r2SCAN+rVV10 run on NO on the fully Si–CH₃ terminated Si(111) surface, 0.87 intact molecules per nm² (remark: the gap nearly closes, so it's sensitive to the cell and method; at best metastable, as a reacted form is lower in r2SCAN+rVV10) finished: shortest nonbonded N···H distance between adsorbate N and surface H = 2.57 Å, largest Δd(N-O) on adsorption = 0.002 Å